First-principles data

Formula & Space group & System & Functional & Result & experimental value \\
\hline
1T-PtS$_2$ & P$\bar{3}$m1, no. 164 & - & HSE06 hybrid DFT & calculated bandgap 1.35 eV & band gap 0.95 eV (layer-type structure) \\
ScTi2CuB5 & Cmcm & non-spin-polarized & r2SCAN meta-GGA & bulk modulus B$_0$ 203 GPa & - \\
NaBa7N2 & P-6m2 & - & r2SCAN+rVV10 & highest magnetic moment on any atom 0.47 Bohr magnetons; magnetisation μ$_{0M}$ 0.00 T; abs((N_↑ − N_↓)/(N_↑ + N_↓)) at E$_F$ 0.0 %; ferromagnetic stabilization energy relative to the lowest competing magnetic order -152 meV per magnetic atom & - \\
SrAcCuH$_6$ & P3m1, no. 156 & - & r2SCANh & heat of formation -0.46 eV atom⁻¹ & - \\